DFT results

When the (11$\bar{2}$0) surface of KYS$_{2}$ [R$\bar{3}$m, no. 166] (t$_{film}$ = 4.1 Å) is calculated with r2SCAN+D3(BJ), the surface energy σ is 0.71 J m-2.